Calculated properties

DFT-HSE06 gives a Pt-on-Al substitution (Pt_Al) in α-Al2O3 [R-3c, No. 167] (lowest formation energy configuration for each q) (remark: the supercell may bias an open shell's anisotropy; not checked against measurements) a lowest eigenvalue of the elastic dipole tensor in charge state -1, with the Fermi level at the VBM (positive for lattice expansion) of 13.3 eV, an intermediate principal component of the defect elastic dipole in charge state -1, Fermi energy at the valence-band maximum, positive for a defect that expands the host of 23.8 eV and a largest principal value of the elastic dipole tensor in charge state -1 with the Fermi level at the VBM (positive for lattice expansion) of 23.8 eV. DFT-HSE06 gives the complex formed by F at an interstitial site and a Ba-on-Hf substitution (F_i–Ba_Hf) in baddeleyite-type HfO2 (lowest formation energy configuration for each q) (remark: not checked against measurements) a lowest eigenvalue of the elastic dipole tensor in charge state -1, with the Fermi level at the VBM (positive for lattice expansion) of 14.9 eV, an intermediate principal component of the defect elastic dipole in charge state -1, Fermi energy at the valence-band maximum, positive for a defect that expands the host of 28.1 eV and a largest principal value of the elastic dipole tensor in charge state -1 with the Fermi level at the VBM (positive for lattice expansion) of 40.3 eV.